Calculated properties

formula; case; theory; remark; result
bare monoclinic HfO2(-111); ordered monolayer of the sulfonic acid C10H5F17O3S (R-SO3H → RSO3* + H*, R = 1H,1H,2H,2H-perfluorodecyl, H* on a surface anion), 3.44 molecules per nm², 3 per cell; optB88-vdW on rev-vdW-DF2 geometries; not checked against measurements; average reaction energy per adsorbate (uncoated surface and gas as reference, negative = favourable) -4.07 eV
bare Cu(111); ordered monolayer of the sulfonic acid C10H5F17O3S (R-SO3H → RSO3* + ½ H2, R = 1H,1H,2H,2H-perfluorodecyl), 2.6 molecules per nm², 1 per cell; BEEF-vdW on rev-vdW-DF2 geometries; not checked against measurements; "average reaction energy per adsorbate (uncoated surface and gas as reference, negative = favourable) -1.47 eV; work function of the surface without the monolayer 4.99 eV"
adsorbate-free Mo(110) surface; ordered monolayer of the phosphonic acid C6H6F9O3P (R-PO(OH)2 → RPO3H* + ½ H2, R = 1H,1H,2H,2H-perfluorohexyl), packing density 2.86 molecules/nm², 1 per supercell; optB88-vdW on rev-vdW-DF2 geometries; not checked against measurements; average reaction energy per adsorbate (uncoated surface and gas as reference, negative = favourable) -3.44 eV
adsorbate-free α-Al2O3(0001); ordered monolayer of C6H6O (R-OH → RO* + H*, R = phenyl, H* on a surface anion), packing density 2.56 molecules/nm², 1 per supercell; r2SCAN+rVV10 on rev-vdW-DF2 geometries; not checked against measurements; average reaction energy per adsorbate (uncoated surface and gas as reference, negative = favourable) -2.34 eV
adsorbate-free Ru(0001) surface; ordered monolayer of the thiol C12H26S (R-SH → RS* + ½ H2, R = dodecyl), packing density 5.29 molecules/nm², 1 per supercell; rev-vdW-DF2; not checked against measurements; "average reaction energy per adsorbate (uncoated surface and gas as reference, negative = favourable) -3.06 eV; SAM formation energy per area vs the unfunctionalized surface and gas-phase precursor (favorable when negative) -16.2 eV/nm²; work function of the surface without the monolayer 5.35 eV"